Computed values

Within VASP (PBEsol), the 4H polytype of SiC containing 10^18.05 Ga dopant atoms/cm³ after growth at 1400 °C with anion share 1 (remark: in holes, at the solubility limit) is found to have a log10 of the doping limit per cm³ of 17.89.

WS2, doped with 10^20.7 cm⁻³ Ta, grown at 400 °C with anion share 0 was studied in our DFT code (r2SCAN) (remark: in holes, at the solubility limit), where its log10 of the doping limit per cm³ equals 20.19.

WS2–MoS2 alloy (25% MoS2) doped with Ta to 10^20.62 cm⁻³, grown at 800 °C, anion share 1 and a hydrogen partial pressure of 10^−4 bar, with a post-growth anneal at 675 °C was studied in our DFT code (r2SCAN) (remark: hydrogen from H2 or its compound with the anion, whichever gives it the lower chemical potential; in holes, at the solubility limit), where its log10 of the doping limit per cm³ equals 20.34.

SnS containing 10^18.2 Na atoms/cm³, grown at 275 °C and anion richness 1 (0 = anion-poor, 1 = anion-rich) was studied in HSE (33% exact exchange) defect energies in mass action (remark: in holes, at the solubility limit), where its log10 of the doping limit per cm³ equals 18.88.

diamond (C), doped with 10^18.82 cm⁻³ B, grown at 1700 °C with 10^−1 bar of hydrogen, annealed at 700 °C was studied in our DFT code (r2SCAN) (remark: hydrogen from H2 or its compound with the anion, whichever gives it the lower chemical potential; in holes, at the solubility limit), where its log10 of the doping limit per cm³ equals 20.28.

Within our DFT code (r2SCAN), BAs containing 10^18.75 Be atoms/cm³, grown at 900 °C and anion richness 1 (0 = anion-poor, 1 = anion-rich) (remark: in holes, at the solubility limit) is found to have a log10 of the doping limit per cm³ of 19.52.

Within our DFT code (r2SCAN, Freysoldt), 10^17.6 cm⁻³ Si in AlGaN with 90% Al, grown at 1120 °C and Δμ(N) = −0.18 eV (remark: the most electrons that any dose of the donor gives) is found to have a log10 of the doping limit per cm³ of 16.47.

Si with 10% Ge, doped with 10^19.55 cm⁻³ Ga, grown at 650 °C was studied in VASP (PBEsol) (remark: in holes, at the solubility limit), where its log10 of the doping limit per cm³ equals 19.51.

Within HSE (33% exact exchange) defect energies in mass action, ZnTe, doped with 10^19.25 cm⁻³ As, grown at 1000 °C with anion share 0.35 (remark: in holes, at the solubility limit) is found to have a log10 of the doping limit per cm³ of 19.60.

SnSe containing 10^19.75 Li atoms/cm³, grown at 500 °C and anion richness 1 (0 = anion-poor, 1 = anion-rich) was studied in VASP (PBEsol) (remark: in holes, at the solubility limit), where its log10 of the doping limit per cm³ equals 20.45.

Ge, doped with 10^19.75 cm⁻³ Ga, grown at 900 °C was studied in HSE with exchange set by host (25% Si, 33% Ge) (remark: in holes, at the solubility limit), where its log10 of the doping limit per cm³ equals 20.72.

aluminum-doped germanium with a dopant concentration of 10^20.35 cm⁻³, grown at 650 °C under a hydrogen partial pressure of 10^−1 bar and subsequently annealed at 300 °C was studied in VASP (PBEsol with hybrid band edges) (remark: in holes, at the solubility limit), where its log10 of the doping limit per cm³ equals 20.16.

Within VASP (PBEsol, Makov-Payne), AlGaN:Si (Al content 30%, Si concentration 10^19 cm⁻³, T_growth = 1200 °C, Δμ(N) = −1 eV) (remark: the most electrons that any dose of the donor gives) is found to have a log10 of the doping limit per cm³ of 20.46.

Within our DFT code (r2SCAN), the 4H polytype of SiC containing 10^20.7 Al dopant atoms/cm³ after growth at 2200 °C with anion share 1 (remark: in holes, at the solubility limit) is found to have a log10 of the doping limit per cm³ of 20.65.

Within our DFT code (r2SCAN), WS2 with 20% MoS2, doped with 10^20.56 cm⁻³ Ta, grown at 1100 °C with anion share 0.6 and 10^−4 bar of hydrogen, annealed at 675 °C (remark: hydrogen from H2 or its compound with the anion, whichever gives it the lower chemical potential; in holes, at the solubility limit) is found to have a log10 of the doping limit per cm³ of 20.83.

GaAs containing 10^17 Be atoms/cm³, grown at 1000 °C and anion richness 0.3 (0 = anion-poor, 1 = anion-rich) was studied in VASP (PBEsol with hybrid band edges) (remark: in holes, at the solubility limit), where its log10 of the doping limit per cm³ equals 20.03.